* Nb2InScS4Se4, atomically thin sheet, +1% in-plane biaxial strain: DFT-PBEsol density of states within about 0.2 eV of the Fermi energy 0.173 states/eV per atom
* Nb2PbBaO6 (P4/mmm): WC density of states within about 0.2 eV of the Fermi energy 0.295 states/eV per atom